First-principles data

## KCdCrF6 (space group P-31c, #163)
HSE06 results
calculated min. direct gap: 5.71 eV

## LaAlTe2 (space group Pm, #6)
r2SCAN+rVV10 shifted to the HSE06 gap results
calculated blueshift of the absorption onset from the bandgap: 0.27 eV
threshold energy for direct absorption of 10 per micrometer: 1.39 eV
direct optical absorption coefficient α at λ = 589 nm: 39 per μm
ideal solar conversion efficiency of a 0.5 micron thick PV cell without phonon-assisted absorption: 18.0 %

## Ba2Cu4SnGe3 (space group P-4m2, #115)
HSE06 results
calculated band gap Eg: 0.0 eV

## SrGa4Sn4 (space group P4_2/nmc, #137)
r2SCAN results
magnitude of e²qQ/h at the Ga site: 13.2 MHz
highest nuclear quadrupole resonance frequency of gallium: 7.34 MHz
electric field gradient Vzz at Sn: -6.84 ×10²¹ V/m²
EFG asymmetry (Sn): 0.50

## La4PdPt2 (space group C2/m, #12)
r2SCAN results
C46: -0.5 GPa

## RbGdAgTe3 (space group Cmcm)
r2SCAN+rVV10 results
mean atoms-in-molecules (AIM) charge on Rb: 0.79 e
mean atoms-in-molecules (AIM) charge on Ag: 0.00 e
mean atoms-in-molecules (AIM) charge on Gd: 1.72 e
mean atoms-in-molecules (AIM) charge on Te: -0.84 e

## ScHf2Co (space group Pnma, #62)
r2SCAN results
mean atoms-in-molecules (AIM) charge on Sc: 1.37 e
mean atoms-in-molecules (AIM) charge on Hf: 0.44 e
mean atoms-in-molecules (AIM) charge on Co: -2.25 e

## SrZn4Ge3 (space group P4/mmm, #123)
r2SCAN results
C11: 97.0 GPa
C12: 49.9 GPa
C13: 52.6 GPa
C33: 103 GPa
C44: 44.9 GPa
C66: 28.6 GPa

## Mg2PdSi2 (space group P4/mbm)
r2SCAN results
interband part of Im ε(ω) at a photon energy of 0.5 eV: 10
interband part of Im ε(ω) at a photon energy of 0.75 eV: 5.2
interband part of Im ε(ω) at a photon energy of 1 eV: 4.6
interband part of Im ε(ω) at a photon energy of 1.25 eV: 6.5
interband part of Im ε(ω) at a photon energy of 1.5 eV: 9.3
interband part of Im ε(ω) at a photon energy of 2 eV: 22

## NiInTiSe3 (space group P21/m)
r2SCAN results
G: 20.8 GPa
Young's modulus E: 52.4 GPa
Poisson's coefficient ν: 0.26
density: 5.82 g/cm^3
K: 34.1 GPa
Ranganathan–Ostoja-Starzewski anisotropy index: 1.7

## CsBeCrSe3 (space group Cmcm, #63)
r2SCAN+rVV10 results
magnitude of e²qQ/h at the Be site: 0.257 MHz
highest nuclear quadrupole resonance frequency of beryllium: 0.137 MHz
electric field gradient Vzz at Cr: 3.15 ×10²¹ V/m²
EFG asymmetry (Cr): 0.34
magnitude of e²qQ/h at the Cr site: 11.4 MHz
highest nuclear quadrupole resonance frequency of chromium: 5.83 MHz

## L12 TiZn3 (space group Pm-3m)
r2SCAN results
D(EF): 0.62 per eV per atom

## SmBiO4 (space group C2/c, #15)
HSE06 results
remark: 4f levels left out
calculated band gap Eg: 2.3 eV

## SrAl2Cl8 (space group P2/c, #13)
r2SCAN+rVV10 shifted to the HSE06 gap results
refractive index at 589 nm in a direction 6° from the a axis: 1.67
refractive index at 589 nm nearly normal to the ab plane: 1.68
refractive index nb at 589 nm: 1.69

## NaTb(SO4)2·H2O (space group P3_121, #152)
r2SCAN results
number of 5d electrons per terbium atom in filled states: 1.2
band center ε_5d − E_VBM of occupied Tb states: -3.84 eV
number of 1s electrons per hydrogen atom in filled states: 0.3
band center ε_1s − E_VBM of occupied H states: -6.59 eV
number of 3p electrons per sulfur atom in filled states: 1.2
band center ε_3p − E_VBM of occupied S states: -5.97 eV

## NaCd2GaF8 (space group Cmmm, #65)
r2SCAN results
number of 4d electrons per cadmium atom in filled states: 10
band center ε_4d − E_VBM of occupied Cd states: -4.61 eV
number of 4s electrons per gallium atom in filled states: 0.4
band center ε_4s − E_VBM of occupied Ga states: -5.40 eV
number of 4p electrons per gallium atom in filled states: 0.5
band center ε_4p − E_VBM of occupied Ga states: -3.18 eV

## CaMgAgSn2 (space group I-4m2)
r2SCAN results
magnitude of e²qQ/h at the Mg site: 3.60 MHz
highest nuclear quadrupole resonance frequency of magnesium: 1.08 MHz
electric field gradient Vzz at Ag: -2.87 ×10²¹ V/m²
EFG asymmetry (Ag): 0.00
electric field gradient Vzz at Sn: -9.92 ×10²¹ V/m²
EFG asymmetry (Sn): 0.70

## Ba4CaZr5O15 (space group P4/m, #83)
r2SCAN shifted to the HSE06 gap results
long-wavelength limit of the optical refractive index n∞: 2.02
ε∞: 4.09
refractive index n (λ = 589 nm): 2.06
long-wavelength birefringence: 0.001
birefringence at 589 nm: 0.001
Abbe's number: 36

## ZrInBi (space group I4/mmm)
r2SCAN+rVV10 results
remark: metallic, and in good metals electrons carry most of the heat
bulk/shear modulus ratio: 2.90
longitudinal wave speed cL: 3.47 km s⁻¹
transverse acoustic velocity: 1.69 km s⁻¹
average sound speed v_avg: 1.89 km s⁻¹
Debye temperature θD: 192 K
minimum lattice thermal conductivity κ_min: 0.44 W/(m·K)

## K3Np2O7 (space group P-1, #2)
r2SCAN+U results
convex hull distance ΔE_hull: 32 meV per atom
density: 5.79 g/cm^3

## C16H11N4O3Re (space group P-1)
r2SCAN+rVV10 results
convex hull distance ΔE_hull: 215 meV per atom
cohesive energy Ec: 5.44 eV/atom
density: 2.24 g/cm^3
formation energy with SOC: -0.160 eV/atom

## YAsS4 (space group P-1)
r2SCAN+rVV10 results
hole effective mass mh* at 9° from the b* axis: 0.95 m0
hole eff. mass (8° from c): 3.2 m0
effective mass of holes at 6° to the a-axis: 6.7 m0

## Th2Ni7 (space group R-3m, #166)
r2SCAN results
d ln M/d ln V: 5.12
K: 156 GPa

## Li3MoO4 (space group Pmmn, #59)
HSE06 results
calculated min. direct gap: 1.42 eV

## La2Cu4AgAl3 (space group P-4m2, #115)
r2SCAN results
Re(ε) at 633 nm: -6.9
imaginary part of the dielectric function at 633 nm: 13

## SrHfSi3O9 (space group P-6c2, #188)
r2SCAN results
bulk/shear modulus ratio: 2.09
longitudinal wave speed cL: 6.57 km s⁻¹
transverse acoustic velocity: 3.55 km s⁻¹
average sound speed v_avg: 3.97 km s⁻¹
Debye temperature θD: 494 K
minimum lattice thermal conductivity κ_min: 1.3 W/(m·K)

## HfPoSe4 (space group P2/m, #10)
r2SCAN+rVV10 results
number of 5d electrons per hafnium atom in filled states: 2.6
number of 6p electrons per polonium atom in filled states: 3.0
number of 4p electrons per selenium atom in filled states: 4.5
band center ε_4p − E_VBM of occupied Se states: -2.29 eV

## Sc4Pd15Sn (space group P4/mmm, #123)
r2SCAN results
Sc-3d N(EF) per eV per Sc atom: 0.31
Pd-4d N(EF) per eV per Pd atom: 0.40
Sn-5s N(EF) per eV per Sn atom: 0.023
Sn-5p N(EF) per eV per Sn atom: 0.23

## CuIn4SbS8 (space group R3m, #160)
r2SCAN results
mean atoms-in-molecules (AIM) charge on Cu: 0.60 e
mean atoms-in-molecules (AIM) charge on In: 1.43 e
mean atoms-in-molecules (AIM) charge on Sb: 1.31 e
mean atoms-in-molecules (AIM) charge on S: -0.95 e

## K2MnHf2Se6 (space group C2/m, #12)
r2SCAN+rVV10 results
convex hull distance ΔE_hull: 0.0 meV per atom
cohesive energy Ec: 4.64 eV/atom
density: 5.36 g/cm^3
formation energy with SOC: -1.466 eV/atom

## Li3Mg2PaSe6 (space group C2/m)
r2SCAN results
convex hull distance ΔE_hull: 0.0 meV per atom
cohesive energy Ec: 3.99 eV/atom
density: 5.00 g/cm^3
formation energy with SOC: -1.525 eV/atom

## TiVMoRh (space group F-43m, #216)
r2SCAN results
mean atoms-in-molecules (AIM) charge on Ti: 1.33 e
mean atoms-in-molecules (AIM) charge on V: 0.92 e
mean atoms-in-molecules (AIM) charge on Mo: -0.60 e
mean atoms-in-molecules (AIM) charge on Rh: -1.64 e